Calculated properties

DFT-r2SCAN run on Na4LiMg2AlF12 (R3) finished: theoretical bandgap energy = 7.59 eV
DFT-r2SCAN run on MgGa2 (I41/amd) finished: α_sol (flat surface) = 12 %, plasmonic quality factor −ε1/ε2 at 300 nm = 3.35, reflectance at 300 nm = 86 %, daylight transmittance at a film thickness of 10 nm = 12 %
DFT-HSE06 run on Li2CuBN2 (P42/mnm) finished: theoretical smallest valence-to-conduction band separation at the same k-point = 3.75 eV, crystallographic density Dx = 3.31 g/cc, ΔE vs. competing phases = 130 meV/atom
DFT-r2SCAN run on Tc2FeP4 (C2/m) finished: cell volume per atom = 13.6 Å3/atom
r2SCAN+rVV10 run on CuGeSiP3 (Cc) finished: effective mass of electrons = 0.23 m₀
DFT-r2SCAN run on LiSrBrCl2 (P63/mmc) finished: enthalpy of formation = -2.38 eV per atom
DFT-PBEsol run on Nb3Re (P4/mmm) finished: resistivity ρ at 300 K = 5.4 μΩ cm
r2SCAN+D4 run on Bi2S3 (R-3m) finished: crystallographic density Dx = 6.45 g/cc, ΔE vs. competing phases = 32 meV/atom; vs expt.: Bi2S3 (orthorhombic, Pnma): density = 6.78 g/cm³ (298 K)